Computed values

Within HISS, the (0001) facet of NiGeO3 (R-3) (9.1 Å thick film) is found to have a magnetization M of 0.40 μB/atom. Within r²SCAN, the (100) surface of HfGeS (P4/nmm) (7.2 Å film) is found to have a calculated energy gap of 0.00 eV. The (001) facet of Y3Ge2Si2 (C2/m) (6.7 Å thick film) was studied in r2SCAN+SOC (remark: doubtful: it includes the strain energy of another functional's geometry), where its surface energy σ equals 1.02 J/m2. A (001) film of La2Ni3Si2 (about 12 Å thick (on the ordered crystal's own axes), with Pt for the outermost Ni) was studied in r²SCAN, where its WF equals 4.21 eV. Cs2NiBr5 (I4mm) was studied in HSE06, where its calculated energy gap equals 1.05 eV. Within PET-MAD-S 1.6 (machine-learned potential), Ta12SnAu3 (Fm-3) is found to have an average volume per atom of 17.8 Å³/atom. Within r²SCAN, BaScP2O8 (P-3m1) is found to have a unit cell dimension a of 5.278 Å and a cell parameter along the c axis of 7.428 Å. A substitutional thallium impurity at the tin site (TlSn) in SnTi3O7 (P21/m) (site fraction 1/4) was studied in r2SCAN+rVV10, where its net μ_spin per cell equals 1 μB and its maximum atom-resolved spin moment equals 0.166 μB. The (11-20) facet of MgPbSnSe3 (P3m1) (4.1 Å thick film) was studied in HSE06, where its E_vac − E_CBM equals 2.93 eV. Within HSE06, a substitutional lithium impurity at the zinc site (LiZn) in Sc2ZnAl3 (Pmm2) (doped with 12.5% lithium) is found to have a DOS within ~0.4 eV of E_F of 0.383 states/eV per atom. A substitutional aluminum impurity at the zinc site (AlZn) (site 1 of 3) in MgLa2Pt3Zn4 (C222) (site fraction 1/12) was studied in r²SCAN, where its ΔE_sub equals -0.55 eV. The (100) facet of LaTi2Rh2 (I4/mmm) (8.5 Å thick film) was studied in r²SCAN, where its DOS within ~0.2 eV of E_F equals 1.293 states/eV per atom. Within r²SCAN, a neutral arsenic antisite on the aluminum site (AsAl) (next to 2 As and 2 Sb) in InAl3As3Sb (C2) (48-atom simulation cell) is found to have an avg. 1NN radial relaxation around the defect (+ outward, − inward) of 0.129 Å and a maximum atomic displacement in the host lattice of 0.207 Å. A neutral yttrium monovacancy (VY) in YScAsSe (R3m) (52-site supercell, all Δμ = 0 relative to the elemental phases) was studied in r²SCAN, where its defect formation enthalpy ΔH_f equals 2.53 eV. A neutral platinum monovacancy (VPt) (next to 2 Cr, 8 Pt and 2 Sb) in CrPt6Sb (P4/mmm) (32-site supercell, all Δμ = 0 relative to the elemental phases) was studied in PBEsol, where its defect formation enthalpy ΔH_f equals 0.91 eV. Within HSE06, a substitutional indium impurity at the zinc site (InZn) in MgZnSn (Cmc21) (site fraction 1/8) is found to have a ΔE_sub of 0.42 eV.